Computed values

Task: estimate the r²SCAN result for tetragonal Y2TiPd3Ga4 (P-4m2).
Answer: shear elastic modulus 22.9 GPa, E-modulus 64.2 GPa, Poisson's ratio ν 0.40, theoretical density 7.36 g/cm^3, modulus of hydrostatic compression 111 GPa and universal elastic anisotropy index 2.1

Task: estimate the r²SCAN result for orthorhombic LiNb8O14 (Pbam).
Answer: average atomic basin volume of lithium from Bader analysis 5.0 Å^3, average atomic basin volume of niobium from Bader analysis 11.1 Å^3 and average atomic basin volume of oxygen from Bader analysis 13.3 Å^3

Q: What does r²SCAN give for monoclinic Na2YTiS4 (P2/m)?
A: The volume magnetization μ0M is 0.070 T.

Q: What does r2SCAN+U give for triclinic K2Ni(H2P2O7)2·2H2O (P-1)?
A: The conduction-band effective mass at 9° from the a axis is 30 m_0.

Task: estimate the r²SCAN result for trigonal Zr10Bi7 (P-31m).
Answer: CIELAB lightness 75, CIELAB red-green coordinate a* 2, b* 4 and C* 5

Q: What does r2SCAN+rVV10 give for monoclinic Tl3Ce2PrS6 (C2/m)?
A: The shortest Ce–S bond length is 2.86 Å, the shortest Pr–S bond length is 2.87 Å and the shortest Tl–S bond length is 3.24 Å.

Q: What does r2SCAN+rVV10 give for Tl3AmSe3 (P21/m)?
A: The N(EF) including spin-orbit coupling is 0.42 per eV per atom.

Task: estimate the r²SCAN result for BiF3 (Cmcm).
Answer: calculated lowest direct bandgap 5.54 eV and calculated energy gap including spin-orbit interaction 4.61 eV

Q: What does r²SCAN give for orthorhombic ScAlGe (Cmcm)?
A: The bulk modulus B0 is 96 GPa.

Task: estimate the r²SCAN result for AuCu3-type UAl3.
Answer: N(EF) including spin-orbit coupling 0.58 per eV per atom

Task: estimate the r²SCAN result for YbAg3Al2 (Cmmm).
Answer: CIELAB lightness 78, CIELAB red-green coordinate a* 1, b* 4 and C* 4

Task: estimate the r²SCAN result for monoclinic Cu3GaF8 (C2).
Answer: slope of ln(magnetic moment) vs. ln(volume) 0.04 and modulus of hydrostatic compression 56.4 GPa

Task: estimate the r2SCAN+rVV10 result for monoclinic RbTlGeS3 (C2/m).
Answer: E_f -0.82 eV per atom

Q: What does r²SCAN give for tetragonal V5W2Ir (I4/mmm)?
A: The Bader partial charge averaged over V sites is 0.72 e, the Bader partial charge averaged over W sites is -0.77 e and the Bader partial charge averaged over Ir sites is -2.06 e.

Q: What does r²SCAN give for Sc7Rh2Bi2 (Imm2)?
A: The electric field gradient Vzz at Rh is 15.0 ×10²¹ V/m² and the η of the EFG at Rh is 0.34.

Q: What does r²SCAN give for rhombohedral LaPd2Cu (R-3m)?
A: The interband ε2 at 0.5 eV is 38, the interband ε2 at 0.75 eV is 35, the interband ε2 at 1 eV is 28, the interband ε2 at 1.25 eV is 21, the interband ε2 at 1.5 eV is 18 and the interband ε2 at 2 eV is 17.

Q: What does r2SCAN+rVV10 give for C24H22I6S6 (P-1)?
A: The calculated Eg is 1.04 eV.

Q: What does r²SCAN give for monoclinic Hf2PtAs (P21/m)?
A: The As 4p orbital occupancy per atom is 3.8 and the barycentre of the filled part of the As 4p band referenced to the Fermi energy is -4.50 eV.

Task: estimate the r²SCAN result for HfZrTiIr (Imm2).
Answer: elastic constant C44 73.3 GPa, elastic constant C55 67.0 GPa and elastic constant C66 73.3 GPa

Task: estimate the r2SCAN+rVV10 result for monoclinic Na2PtBr6 (P21/c).
Answer: atomic volume 26.6 A^3/atom

Q: What does r²SCAN give for tetragonal MgPd2Al2 (P4/mbm)?
A: The reflectivity at 450 nm is 56 %, the reflectivity at 550 nm is 56 %, the reflectivity at 633 nm is 53 % and the reflectivity at 650 nm is 52 %.

Q: What does r²SCAN give for orthorhombic La2AgInS5 (Cmc21)?
A: The mh* along b is 0.65 m_0, the a-axis hole mass mh,a is 1.9 m_0 and the m*h,∥c is 2.0 m_0.

Task: estimate the HSE06 result for triclinic C10H18O4Pb (P-1).
Answer: calculated Eg 5.56 eV

Q: What does r²SCAN give for monoclinic K2Mg(SO4)2·6H2O (P21/c)?
A: The magnitude of CQ(Mg) is 5.58 MHz, the highest ν_NQR(Mg) is 1.64 MHz, the electric field gradient Vzz at S is -0.74 ×10²¹ V/m², the η of the EFG at S is 0.48, the magnitude of CQ(S) is 1.25 MHz and the highest ν_NQR(S) is 0.648 MHz.

Task: estimate the r²SCAN result for orthorhombic La5RhGa2 (Pbam).
Answer: shortest La–Rh bond length 2.74 Å and shortest La–Ga bond length 3.21 Å

Q: What does r2SCAN+rVV10 give for Na2HgZnBr6 (R32)?
A: The electron effective mass m* is 0.55 m_0.

Q: What does r²SCAN give for hexagonal Sc6RhSe2 (P-62m)?
A: The theoretical density is 4.89 g/cm^3.

Task: estimate the r2SCAN+U result for NaNiCo3O8 (C2/m).
Answer: E_f -1.09 eV per atom

Q: What does r²SCAN give for rhombohedral La4InGa2 (R-3m)?
A: The Bader partial charge averaged over La sites is 1.05 e, the Bader partial charge averaged over In sites is -0.96 e and the Bader partial charge averaged over Ga sites is -1.63 e.

Task: estimate the r²SCAN result for orthorhombic Pb2MnOsO8 (Cmmm).
Answer: E_f -1.19 eV per atom

Task: estimate the r²SCAN result for tetragonal La2Pt3ZnSn4 (P-4m2).
Answer: shortest Pt–Sn bond length 2.62 Å, shortest Zn–Sn bond length 2.70 Å and shortest La–Sn bond length 3.45 Å

Task: estimate the r²SCAN result for hexagonal Hf6MnTe2 (P-62m).
Answer: Drude plasma frequency 2.81 eV, Fermi velocity vF (rms) 3.64 ×10⁵ m/s, product of electrical resistivity ρ and carrier mean free path λ 24.2 ×10⁻¹⁶ Ω m², minimum plasma frequency 1.44 eV, highest plasma frequency ωp in any direction 4.43 eV and resistivity × MFP along the best axis 9.99 ×10⁻¹⁶ Ω m²